Calculated properties

one sulfur atom introduced into the amorphous W2N structure, avg. across cells | r²SCAN (remark: not checked against measurements; a site's energy may be too low, if the glass itself settled; a cell of the glass isn't fully settled; a most stable site has a host atom moved to another place, and a lower one may have been missed; the glass itself settled at a site, which makes this unsure; a learned potential made the glass) | zero-point correction to the solution energy at the most stable site (from triplet S2 gas): 0.05 eV
Cl diffusion along the (10-12)[1-210] symmetric tilt grain boundary in hcp Ru | RPBE (remark: the same calculation in r2SCAN missed its lab check) | ΔE_seg (reference: most stable solute site in bulk Ru, negative = segregation favored): -0.91 eV
O2/a-Al2O3, clean amorphous surface, non-dissociative adsorption, θ = 0.90 nm⁻² | HSE06-D3//r2SCAN+rVV10 (remark: not checked against measurements; one small patch, and a learned potential made the glass) | electronic adsorption energy ΔE_ads, exothermic negative: -0.15 eV
TiI4 adsorbate on gamma-TiAl(110) (Al termination) precovered with H at 8.8 nm⁻², A = 1.37 nm² | r2SCAN+rVV10//rev-vdW-DF2 (remark: the same calculation in rev-vdW-DF2 missed its lab check on clean surfaces; the energy of spin polarization is rev-vdW-DF2's; the slab's lower magnetic state isn't used) | adsorbate binding energy (negative = attractive): -2.70 eV
initially bare GaN(10-10), after replacing 1.0 N per nm² by 3 Br each, 0.99 nm² cell | HSE06//r2SCAN+rVV10 | vacuum-level shift ΔE_vac from the unmodified surface, with the slab-interior potential as reference: 1.18 eV
gas-phase protolysis MoHCp(CO)3 + HCOOH → Mo(HCOO)Cp(CO)3 + H2 | transition-state theory with Eckart tunneling on PW6B95-D3(BJ)//ωB97X-D3(BJ) (remark: the same calculation in ωB97M-V missed its lab check on rates) | log₁₀ of the second-order rate constant (cm³ molecule⁻¹ s⁻¹) in the infinite-pressure limit at 100 °C: -37.4 | log₁₀ of the second-order rate constant (cm³ molecule⁻¹ s⁻¹) in the infinite-pressure limit at 200 °C: -32.5 | log₁₀ of the second-order rate constant (cm³ molecule⁻¹ s⁻¹) in the infinite-pressure limit at 300 °C: -29.3 | log₁₀ of the second-order rate constant (cm³ molecule⁻¹ s⁻¹) in the infinite-pressure limit at 400 °C: -27.0
bare TiN(100) surface, one impact of a neutral 25 eV Xe atom, along the surface normal, targeted 0.1 Å off the highest Ti atom, path 0.10 Å from Ti (0.2 Å deep) and 0.10 Å from N (2.2 Å deep), 0 K slab, depth zero at the host's highest atom, positive downward | r2SCAN molecular dynamics (remark: one trajectory, not a mean) | distance from the impinging particle to its closest neighbor after 61.8 fs of simulation time: 2.16 Å | distance from the impinging particle to its closest neighbor after 102.6 fs of simulation time: 2.32 Å | distance from the impinging particle to its closest neighbor after 157.2 fs of simulation time: 2.75 Å | distance from the impinging particle to its closest neighbor after 177 fs of simulation time: 2.83 Å | distance from the impinging particle to its closest neighbor after 196.6 fs of simulation time: 3.19 Å | distance from the impinging particle to its closest neighbor after 234.9 fs of simulation time: 4.47 Å
single Cr adatom on free-standing pristine monolayer 1H-WSe2 under 6% biaxial tensile strain, adsorption geometry, 81-atom sheet under periodic boundary conditions | HSE06+rVV10 on r2SCAN+rVV10 geometries (remark: the spin state depends on the k-mesh) | absolute HOMO level on the vacuum scale, atom side: -4.50 eV | LUMO energy relative to the vacuum level on the atom's side: -4.19 eV
gas-phase dissociative electron attachment e⁻ + TeMe(NHtBu) → TeMe + NHtBu⁻ | ωB97M-V//ωB97X-D3(BJ) (remark: not checked against measurements) | Eth (thermochemical, 0 K): 1.26 eV
bare Rh(111), C atom (in C2H6Al; bonded to 3 H and Al) of the adsorbed product of the step AlMe3 → AlMe2* + Me*, coverage 1.01 per nm² | RPBE ΔSCF on r2SCAN+rVV10 geometries (remark: its lab check passed, but had no case like this; the product may have lower forms) | C 1s binding energy (referenced to the Fermi level, calibrated to one measured line): 283.52 eV
gaseous Ti(NEt2), name: (diethylamido)titanium | binary-encounter-Bethe (BEB) theory on G0W0 levels//ωB97X-D3(BJ) (remark: not checked against measurements; a ground state's spin is unsure) | maximum total electron ionization cross section σ_max: 20.4 Å² | E(σ_max) for electron-impact ionization: 68 eV
W at the Σ13 (431) symmetric tilt grain boundary about [-111] in fcc Cu, most open Cu substitutional site, solute coverage 1/0.98 nm⁻² | r²SCAN (remark: this method missed its lab check) | E_seg vs. substitutional solute in bulk Cu (E_seg < 0: segregation favored): -0.47 eV